At the r2SCAN+D3(BJ)-ATM level, neutral interstitial B (B<sub>i</sub>) in LaY<sub>2</sub>InO (P4/mmm, No. 123) (calculated in a cell of 30 atoms) shows a DOS near E<sub>F</sub> (about ±0.4 eV) of 0.574 states/eV per atom. At the DFT (r2SCAN) level, Pb replacing Pd (Pb<sub>Pd</sub>) (11-fold site) in hexagonal Pd<sub>2</sub>Ge (8.33% Pb doping) shows a DOS near E<sub>F</sub> (about ±0.4 eV) of 0.316 states/eV per atom. At the DFT (r2SCAN) level, MnPt<sub>3</sub>Al<sub>2</sub> (P4/mmm, No. 123) shows a DOS near E<sub>F</sub> (about ±0.4 eV) of 0.301 states/eV per atom and a maximum atom-resolved spin moment of 4.199 μB. At the HSE03 level, Te replacing Se (Te<sub>Se</sub>) (site 1 of 3) in La<sub>6</sub>BiSe<sub>5</sub> (C2/m, No. 12) (1 out of 15) shows a DOS near E<sub>F</sub> (about ±0.4 eV) of 0.482 states/eV per atom. According to r2SCAN+SOC, Sn replacing Al (Sn<sub>Al</sub>) in MgY<sub>2</sub>Al (P4/mmm, No. 123) (1 out of 8) has a DOS near E<sub>F</sub> (about ±0.4 eV) of 0.628 states/eV per atom. At the hybrid DFT (HSE06) level, Cu substituting for Pd (4-fold site) in Pd3Te4 (I41/amd) (1 in 12) shows a DOS near E<sub>F</sub> (about ±0.4 eV) of 0.441 states/eV per atom. According to vdW-DF-cx, Cu replacing Au (Cu<sub>Au</sub>) in Ti<sub>4</sub>AuC<sub>2</sub>As (P-6m2, No. 187) (1 out of 4) has a DOS near E<sub>F</sub> (about ±0.4 eV) of 0.661 states/eV per atom. At the N12 level, S replacing Te (S<sub>Te</sub>) in NaCl-type gallium telluride (1 out of 27) (remark: doubtful) shows a DOS near E<sub>F</sub> (about ±0.4 eV) of 0.444 states/eV per atom. According to DFT-LDA, Cd substituting for Ru in RuO2 (P42/mnm) (25% Cd) (remark: doubtful: the average over energy may be far from the value at the Fermi level itself, and can even change the other way) has a DOS near E<sub>F</sub> (about ±0.4 eV) of 0.601 states/eV per atom. At the OFR2 level, Rb replacing Ba (Rb<sub>Ba</sub>) in BaPtAuAs<sub>2</sub> (Cmme, No. 67) (1 out of 6) shows a DOS near E<sub>F</sub> (about ±0.4 eV) of 0.333 states/eV per atom. At the r2SCAN+rVV10 level, a neutral W-site vacancy (V<sub>W</sub>) (next to 8 W) in Nb<sub>3</sub>W<sub>5</sub> (Im-3m, No. 229) (calculated in a cell of 32 atoms) shows a DOS near E<sub>F</sub> (about ±0.4 eV) of 0.657 states/eV per atom. According to r2SCAN+D3(BJ)-ATM, Zr replacing Sc (Zr<sub>Sc</sub>) in SrScPt<sub>2</sub>In (I-4m2, No. 119) (1 out of 5) has a DOS near E<sub>F</sub> (about ±0.4 eV) of 0.636 states/eV per atom. According to DFT (PBEsol), Cu replacing Ni (Cu<sub>Ni</sub>) in MnNi<sub>2</sub>Al<sub>4</sub> (R-3m, No. 166) (1 out of 8) has a DOS near E<sub>F</sub> (about ±0.4 eV) of 0.555 states/eV per atom, a spin polarization near the Fermi level of -51.59 %, a total spin magnetic moment of the cell of 6.043 μB and a maximum atom-resolved spin moment of 1.725 μB. At the hybrid DFT (HSE06) level, a neutral Zn-site vacancy (V<sub>Zn</sub>) (next to 1 Y, 6 Zn and 7 Zr) in YZr<sub>5</sub>Zn<sub>6</sub> (Immm, No. 71) (calculated in a cell of 24 atoms) shows a DOS near E<sub>F</sub> (about ±0.4 eV) of 0.603 states/eV per atom. According to DFT (PBEsol), TiMoGa (I4mm, No. 107) has a DOS near E<sub>F</sub> (about ±0.4 eV) of 0.916 states/eV per atom. According to hybrid DFT (HSE06), K replacing Sr (K<sub>Sr</sub>) in Sr<sub>2</sub>CoPdN (P4/mmm, No. 123) (1 out of 12) has a DOS near E<sub>F</sub> (about ±0.4 eV) of 0.295 states/eV per atom.